Simulation summary

compound; space group; case; theory; remark; result
ordered Sb₂Se₁.₅Te₁.₅; No. 8; -; PBEsol+D3(BJ); doubtful: it includes the strain energy of another functional's geometry; ΔH_f -0.17 eV/atom
Sr3CaS4; Pm-3m; -; SG4; -; K_0 54 GPa
Ca₃SeC₃; No. 65; +1% uniaxial strain parallel to [010]; PBEsol; without LO-TO splitting; ω_max(Γ) 1662 cm⁻¹
Cu₂Zn₃; No. 164; -; r2SCAN; -; V/N 14.1 Å³/atom
BaLaMg2; P4/mmm; -; MACE-MPA-0 (machine-learned potential); -; K_0 25 GPa
PNO; No. 24; +0.8% uniaxial strain parallel to [100]; RS-DDH; -; calculated smallest direct gap 8.680 eV
Ga₂Al₄PNAs₄; No. 8; [001]–[010] shear strain: +4.5%; LDA; -; calculated energy band gap 0.32 eV
RbMgBi; P4/nmm; -2.25% biaxial strain in the (110) plane, other dimensions held; PET-OMat-S (machine-learned potential); -; lowest optical-branch frequency at the BZ center (negative for an imaginary mode) 48.74 cm⁻¹
TiV₃Rh₂Pt₂; No. 69; -; PBEsol; -; ΔH_f -0.58 eV/atom
ordered ZnZr₀.₅Ti₀.₅O₃; No. 146; -; PBEsol; -; static dielectric constant 37.9
YPd2Zn; Fm-3m; -; HSE06; -; V/N 18.0 Å³/atom
RuIrGa2; Fm-3m; -; LDA; -; "density of states within about 0.2 eV of the Fermi energy 0.335 states/eV per atom; mean carrier speed at the Fermi energy 7.193 10⁵ m/s"